First-principles data

crystal; symmetry; functional; mean density of states in a window of roughly ±0.4 eV centred on EF [states/eV per atom]
titanium arsenide (TiAs); P6_3/mmc, no. 194; DFT-PBE; 0.500